First-principles data

Within r²SCAN + SOC + Boltzmann transport with a constant mean free path, the lutetium nickel germanide LuNiGe (No. 62) (crystal structure from r2SCAN, cell edges b, a, c in order of increasing length) (remark: the same calculation in r2SCAN missed its lab check; so anisotropic that a polycrystal's value can lie far from the mean) is found to have an ordinary weak-field Hall coefficient at 295 K (negative if electron-like) (field along a) of 3.83 ×10⁻¹⁰ m³/C, an ordinary weak-field Hall coefficient at 295 K (negative if electron-like) (field along b) of 1.67 ×10⁻¹⁰ m³/C, an ordinary weak-field Hall coefficient at 295 K (negative if electron-like) (field along c) of 2.38 ×10⁻¹⁰ m³/C and an ordinary weak-field Hall coefficient at 295 K (negative if electron-like) (averaged over directions) of 2.63 ×10⁻¹⁰ m³/C. Within PBEsol + Boltzmann transport with a constant mean free path, the calcium rhodium boride CaRh₂B₂ (No. 70) (structure optimized with r2SCAN, axes chosen so that c > b > a) (remark: the same calculation in r2SCAN missed its lab check) is found to have an ordinary weak-field Hall coefficient at 295 K (negative if electron-like) (field along a) of 20.2 ×10⁻¹⁰ m³/C, an ordinary weak-field Hall coefficient at 295 K (negative if electron-like) (field along b) of 4.88 ×10⁻¹⁰ m³/C, an ordinary weak-field Hall coefficient at 295 K (negative if electron-like) (field along c) of -4.38 ×10⁻¹⁰ m³/C and an ordinary weak-field Hall coefficient at 295 K (negative if electron-like) (averaged over directions) of 6.91 ×10⁻¹⁰ m³/C. Within r²SCAN + Boltzmann transport with a constant relaxation time, C11b MoGe₂ (structure optimized with r2SCAN) (remark: this method missed its lab check on Hall coefficients for a constant mean free path; the mean Hall coefficient's sign depends on the scattering that is assumed) is found to have an ordinary weak-field Hall coefficient at 295 K (negative if electron-like) (field along a) of -7.38 ×10⁻¹⁰ m³/C, an ordinary weak-field Hall coefficient at 295 K (negative if electron-like) (field along c) of 56.2 ×10⁻¹⁰ m³/C and an ordinary weak-field Hall coefficient at 295 K (negative if electron-like) (averaged over directions) of 13.8 ×10⁻¹⁰ m³/C. intermetallic MgNi₂Sn (No. 225) (structure optimized with r2SCAN) was studied in HSE06 + Boltzmann transport with a constant relaxation time (remark: the same calculation in r2SCAN missed its lab check on Hall coefficients for a constant mean free path), where its ordinary weak-field Hall coefficient at 295 K (negative if electron-like) equals 0.406 ×10⁻¹⁰ m³/C.